1. (10-10)-oriented Bi₂AsTe surface (R-3m), 5.2 Å thick: r²SCAN+SOC calculated band gap 0.0 eV